Calculated properties

GaCrTa (space group C2/m) / DFT (r2SCAN) / electronic DOS in a window of about ±0.4 eV centered on the Fermi energy 0.670 states/eV per atom
Al4Pd2RhLa (space group R-3m), neutral Pd antisite on the Rh site, calculated in a cell of 32 atoms / HSEsol / electronic DOS in a window of about ±0.4 eV centered on the Fermi energy 0.390 states/eV per atom
CaZn (space group R-3m) / r2SCAN+rVV10 / electronic DOS in a window of about ±0.4 eV centered on the Fermi energy 0.690 states/eV per atom
Ag3CrS4 (space group I-42m), neutral Ag vacancy (site 1 of 2), calculated in a cell of 32 atoms / DFT-PBEsol / electronic DOS in a window of about ±0.4 eV centered on the Fermi energy 0.368 states/eV per atom / spin polarisation in the vicinity of the Fermi level 56.23 % / total magnetization of the cell 2.966 μB / highest spin magnetic moment among all atomic sites 1.092 μB
PtAg2Cu3 (space group Pmmm), Cd substituting for Ag, 1 in 12 / DFT (r2SCAN) / electronic DOS in a window of about ±0.4 eV centered on the Fermi energy 0.312 states/eV per atom
Pt2SnSTe3Se2 (space group Cm) / optB88-vdW / electronic DOS in a window of about ±0.4 eV centered on the Fermi energy 0.245 states/eV per atom
In5TaTi6 (space group Cmmm), substitutional Sn impurity at the In site (site 1 of 3), doped with 20% tin / DFT (r2SCAN) / electronic DOS in a window of about ±0.4 eV centered on the Fermi energy 0.864 states/eV per atom
AlV2Ti2N3 (space group P63/mmc), substitutional S impurity at the N site (next to 6 Ti), doped with 16.7% sulfur / DFT (r2SCAN) / electronic DOS in a window of about ±0.4 eV centered on the Fermi energy 0.586 states/eV per atom
ordered TiMoSe0.5Te3.5 (space group P3m1), substitutional P impurity at the Te site (site 2 of 7), 1 out of 21 / r2SCAN+SOC / electronic DOS in a window of about ±0.4 eV centered on the Fermi energy 0.327 states/eV per atom
Zr4AlGe7 (space group C2), neutral Al vacancy, 48-atom cell / hybrid DFT (HSE06) / electronic DOS in a window of about ±0.4 eV centered on the Fermi energy 0.239 states/eV per atom
Na3AuIn2 (space group Fd-3m), neutral In-on-Au antisite, 24-atom cell / DFT (LDA) / electronic DOS in a window of about ±0.4 eV centered on the Fermi energy 0.345 states/eV per atom
LiMgWPd9 (space group I4/mmm) / AM05 / electronic DOS in a window of about ±0.4 eV centered on the Fermi energy 0.769 states/eV per atom
GaZnSr (space group P63/mmc), substitutional Cd impurity at the Zn site, 1 out of 8 / DFT-PBEsol / electronic DOS in a window of about ±0.4 eV centered on the Fermi energy 0.622 states/eV per atom
La6Ge3I5 (space group P-1), substitutional Se impurity at the I site (site 2 of 3), 1 out of 10 / HISS / electronic DOS in a window of about ±0.4 eV centered on the Fermi energy 0.151 states/eV per atom
SrBa2Ge6 (space group Immm), substitutional K impurity at the Sr site, 1 out of 4 / WC / electronic DOS in a window of about ±0.4 eV centered on the Fermi energy 0.284 states/eV per atom
PdScSi (space group P31m), neutral interstitial Sc, calculated in a cell of 27 atoms / DFT-PBEsol / electronic DOS in a window of about ±0.4 eV centered on the Fermi energy 0.462 states/eV per atom